Calculated properties

PBEsol run on Fe3CoPt2 [P2/m, #10], -2.4% (010) biaxial strain finished: net magnetic moment μ = 1.79 μB per atom
BLYP run on La5Ag4Sn [P4/mmm, #123], [110], [001] shear strain component = +1.12% finished: density of states within about 0.2 eV of the Fermi energy = 1.166 states/eV per atom, energy difference ΔE with respect to the unstrained lattice = 0.163 meV per atom, shear stress τ = 0.176 GPa
PET-OMAD-S (machine-learned potential) run on NaLa2TaO6 [P21/c], -1.5% biaxial strain in the (001) plane finished: atomic volume = 13.9 Å^3/atom
PBEsol run on Au2Ag6Bi [Immm], at 6 GPa finished: atomic volume = 17.2 Å^3/atom